Computed values

r²SCAN+D3(BJ)-ATM gives CaCdH2O2F2 (space group Pm) a static permittivity of 7.